Calculated properties

formula  system  theory  remark  result
near-interface C_O plus H in an a-SiO2/a-InGaZnO4 stack  2.2 Å into the a-InGaZnO4 from interface 2  HSE06 hybrid DFT  one site in one model; one charge is only metastable; the passivant doesn't stay bonded at the defect; includes a wider rearrangement of the stack; an unsure charge correction; this method missed its lab check  (+5/+4) charge transition level above the VBM of amorphous InGaZnO4 4.19 eV
nitrogen on the oxygen site near the interface of a-Al2O3 on a-InGaZnO4  2.7 Å from interface 2 in a-InGaZnO4, coordinated by 1 Ga, 2 In and 1 Zn  HISS  one site in one model; the glass itself may hold the carrier; the defect moves or rebonds away from this site; includes a wider rearrangement of the stack; not converged with the cell's size; an unsure charge correction; the same calculation in HSE06 missed its lab check  (+4/-1) charge transition level above the VBM of amorphous InGaZnO4 2.65 eV
O interstitial near the amorphous HfO2/amorphous InGaZnO4 interface  position 3.8 Å into a-HfO2 from interface 1, 3 Hf nearest neighbours at charge +2, 1 Ga + 2 Hf + 1 In nearest neighbours at charge -2  r2SCAN meta-GGA  one site in one model; the defect moves or rebonds away from this site; its depth differs with its charge; the same calculation in HSE06 missed its lab check  (0/-2) charge transition level above the VBM of amorphous InGaZnO4 1.12 eV